DFT results

We ran r²SCAN+D3(BJ) on In2Ga2BAs5 (R3m) (remark: doubtful: it includes the strain energy of another functional's geometry) and found that its heat of formation is -0.14 eV per atom. We ran HSE06 on the (11-20) surface of CaAuAs (calcium gold arsenide) (P63mc, hexagonal) (11.0 Å thin film) and found that its calculated bandgap is 1.09 eV. When Ag5Cu2 (C2/m) is calculated with PET-OMAD-S (machine-learned potential), the bulk modulus B is 121 GPa. We ran PBEsol on the (001) surface of Ti-Ag-In compound TiAgIn (C2/m, monoclinic) (9.6 Å thin film) (remark: doubtful: a label or description may not fit the structure that was computed) and found that its surface formation energy is 1.25 J m⁻². We ran r2SCAN on the (11-20) surface of LaIrCoO6 (P312) (7.6 Å film) (remark: doubtful: the run may have ended in a false, metastable or unconverged electronic or spin state) and found that its mean density of states in a window of roughly ±0.2 eV centred on EF is 0.244 states/eV per atom, its spin polarization near the Fermi level is -90.33 % and its maximum spin magnetic moment on a single atom is 1.964 μB. When In2GaNSb2 (P3m1) is calculated with MACE-MPA-0 (machine-learned potential), the lowest q = 0 optical phonon frequency ν_opt (minus sign if imaginary) is 31.54 1/cm. We ran HSE06 on the Hf-Ti-Ga compound Hf2TiGa2 (P4/mbm, tetragonal) and found that its magnetic moment per atom is 0.46 μB per atom. We ran PBEsol on Co substituting for Pt (site 3 of 4) in Ti2Pt9Pd (P4/mmm) (1 in 18) and found that its ΔE_sub is 0.61 eV. We ran SevenNet-0 (machine-learned potential) on the (001) surface of UTcC2 (uranium technetium carbide) (Pnma, orthorhombic) (5.5 Å thin film) and found that its surface formation energy is 2.19 J m⁻². We ran rVV10 on CaTlI3 (P21/m) and found that its mean atomic volume is 41.3 Å³/atom. We ran PBEsol on carbon-site silicon (Si_C) in Zr8C3N4O (R-3m, rhombohedral) (1-in-6 replacement) and found that its mean density of states in a window of roughly ±0.4 eV centred on EF is 0.289 states/eV per atom. We ran PBEsol on the (110) surface of Y-Ni compound Y2Ni3 (Cmce, orthorhombic) (6.6 Å thin film) and found that its mean density of states in a window of roughly ±0.2 eV centred on EF is 0.775 states/eV per atom. We ran r2SCAN on the (11-20) surface of Ba-Ir compound BaIr (R-3m, rhombohedral) (4.4 Å thin film) and found that its surface formation energy is 0.73 J m⁻². When palladium-site copper (Cu_Pd) (site 2 of 4) in Sr-Pd-Zn compound Sr4Pd5Zn3 (P-6m2, hexagonal) (1-in-15 replacement) is calculated with HSE06, the mean density of states in a window of roughly ±0.4 eV centred on EF is 0.347 states/eV per atom. We ran MACE-MPA-0 (machine-learned potential) on the V-Fe-Pd-Pt compound VFe2PdPt5 (Fmm2, orthorhombic) and found that its Hill-averaged shear modulus GH is 88.86 GPa, its Young's modulus (Voigt–Reuss–Hill average) is 235.3 GPa, its maximum zone-centre vibrational frequency of the computational cell is 258.9 1/cm, its alloy formation enthalpy from the Fmmm parent compounds VFe2Pd6 and VFe2Pt6 is -3.951 meV atom⁻¹, its Hill-averaged Poisson ratio is 0.324 and its polycrystalline P-wave velocity is 4.649 km s⁻¹. We ran r2SCAN on BaSeAs2O8 (C2/m) and found that its D_calc is 4.571 g/cm3, its mean distance to the closest neighbouring atom is 1.808 Å, its cell parameter a is 8.213 Å, its unit-cell parameter b is 5.514 Å, its cell length c is 7.961 Å and its conventional-cell β is 95.16 degrees.